Computed values

| compound | symmetry | system | method | density of states within about 0.4 eV of the Fermi level [states/eV per atom] |
|---|---|---|---|---|
| tetragonal Ca2Pt3Si4Ti | P-4m2, #115 | - | TPSS | 0.472 |
| Zr6RuTe2 | P31m | Br substituting for Te, 1 in 6 | GGA-PBEsol | 0.814 |